DFT results

1. PtPdFe2 (C2/m, no. 12): MACE-MPA-0 (machine-learned potential) modulus of rigidity (Hill average) 72.33 GPa, modulus of elasticity (Hill average) 191.8 GPa, Voigt-Reuss-Hill Poisson ratio ν_VRH 0.326, longitudinal sound speed in the polycrystalline material 4.812 km s⁻¹, polycrystalline transverse sound velocity 2.444 km s⁻¹, Debye temperature Θ_D from the average sound velocity 337.0 K
2. NbNiSi (F-43m): LAK E_form -0.32 eV/atom